The Al-Au pair (Al_Si–Au_Si) in diamond cubic Si (charge +1, spin 1/2, about Cs symmetry, nucleus: Si with 4 Si at 2.35 to 2.36 Å, 3.77 Å from the atom with the most spin) was studied in hybrid DFT (HSE06), where its net spin on the atom (in its Voronoi cell) equals 0.021 electrons, its net s spin on the atom (in its PAW sphere) equals 0.001 electrons, its net p spin on the atom (in its PAW sphere) equals 0.009 electrons and its net d spin on the atom (in its PAW sphere) equals 0.001 electrons.

Within harmonic transition-state theory on r²SCAN+rVV10//rev-vdW-DF2, the elementary step SiHF* + * → SiH* + F* on Mo(110) (remark: the same calculation in rev-vdW-DF2 missed its lab check on barriers) is found to have a log10 of the forward rate constant in s⁻¹ (200 °C) of 1.5, a log10 of the forward rate constant in s⁻¹ (300 °C) of 3.4, a log10 of the forward rate constant in s⁻¹ (400 °C) of 4.8 and a log10 of the backward rate constant in s⁻¹ (300 °C, per site at unit coverages) of 4.4.